DFT results

According to DFT-PBEsol, RuCoNiSi₆ (space group #44) (pressure: 3 GPa) has a volume of 13.2 Å³ per atom. According to SOGGA11, InSbSeTe₂ (space group #166) (R-3m ordered phase, 0% dissimilar pairs) (remark: doubtful) has a density of states within about 0.4 eV of the Fermi level of 0.306 states/eV per atom.